Simulation summary

formula; space group; case; method; volume [Å³ per atom]
In1 O3 Sc1; P63/mmc; at a pressure of 6 GPa; PET-OMat-S (machine-learned potential); 12.8